DFT results

Compound, Symmetry, System, Method, Calculated gap at face [eV]
Al2SnTe, I-42d, "(110) surface, ending in Al2SnTe over Al2SnTe", r²SCAN+rVV10, 0.74
beta-Ca2SiO4, P21/c, "(10-1) surface, ending in 2 O over O", DFT-r2SCAN, 4.63